Computed values

Nb6Fe7Al16 (space group Fm-3m, No. 225), element: Al
functional: r2SCAN, with a core hole
mean EB(Al 2p3/2) with the core hole included: 71.87 eV
range of Al 2p3/2 core-level binding energies across sites: 0.68 eV